interstitial H in amorphous Ga2O3, 180-atom sample no. 8, Fermi level at the conduction band minimum, against ½H2
functional: DD-PBE0
remark: a learned potential made the glass; not checked against measurements; includes a lasting rearrangement of the glass
lowest formation energy over all sites for a hydroxyl next to two trapped electrons at charge -1: -0.06 eV

Br_P in free-standing monolayer phosphorene
functional: dielectric-dependent range-separated hybrid r2SCAN
remark: such values missed their lab check
(0/-) acceptor level above the valence band: 1.87 eV
(0/-) acceptor level below the conduction band: 0.28 eV
absolute (0/-1) transition level (vacuum level = 0): -3.89 eV

substitutional fluorine impurity (F_O) in amorphous InGaZnO4 prepared by melt quenching at 3 K/ps, original O coordination: 1 Ga at 1.85 Å, 2 Zn at 1.97 and 2.14 Å, 1 In at 2.21 Å, electron chemical potential at the CBM, referred to half a molecule each of F2 and O2
functional: hybrid DFT (HSE06)
remark: a learned potential made the glass; not checked against measurements; one site in one model
E^f (q = +1): -0.65 eV

reactant complex of the gas-phase abstraction Ir(EtCp)(cod) + H → Ir(cyclo[CH2CH2CHCHCH2CHCHCH])(EtCp) + H2, doublet; cod: 1,5-cyclooctadiene
functional: PBE0-D3(BJ)//ωB97X-D3(BJ)
remark: not checked against measurements
H(298 K) − ΣH(free reactants, 298 K): -0.8 kJ mol⁻¹

amorphous MoO3 with 4.1 OH/nm² (model of the native oxide on Mo), reaction O-H* + HfCl4 → O-HfCl3* + HCl at a full inhibitor layer of aniline (bound by aniline + OH* → C6H6N* + H2O; 2.7 per nm²), less one molecule per cell,, 10 Pa gas pressure, 1.46 nm² cell
functional: transition-state theory on r2SCAN+rVV10
remark: not checked against measurements; a structure isn't fully relaxed; from a constrained structure, not a true saddle; one patch of a glass that a learned potential made; with estimated vibrations
log10 of the net rate per site in s⁻¹ at 150 °C, ignoring competing reactions: 4.2
log10 of the net rate per site in s⁻¹ at 250 °C, ignoring competing reactions: 4.1
log10 of the net rate per site in s⁻¹ at 350 °C, ignoring competing reactions: 4.1

gas-phase dissociation GaMe(SiMe3)⁺ → GaMe + SiMe3⁺
functional: ωB97M-V//ωB97X-D3(BJ)
remark: not checked against measurements
ΔE of dissociation at 0 K: 1.86 eV

isolated neutral Na–Ir atom pair, lowest electronic state found, relative to the separated-atom limit
functional: scalar-relativistic r2SCAN
remark: not checked against measurements
interaction potential at an internuclear distance of 0.6 Å: 682.9 eV
interaction potential at an internuclear distance of 0.7 Å: 398.2 eV
interaction potential at an internuclear distance of 0.8 Å: 244.1 eV

Mo(110)-(2×1) with 0.5 ML of O in threefold hollow sites, surface Mo atom (bonded to H, 2 O and 10 Mo; 1.1 Å below the adsorbate-free surface's top heavy atom) beside reacted SiH4 (split into SiH3 (on O) and H (on Mo)), at a coverage of 0.89/nm²
functional: r2SCAN+rVV10
remark: other products may be lower
molybdenum–hydrogen bond length: 1.99 Å
minimum Mo–O bond length: 2.04 Å
max. Mo-O bond distance: 2.22 Å
minimum bond distance r_min(Mo–Mo): 2.65 Å
max. Mo-Mo bond distance: 3.20 Å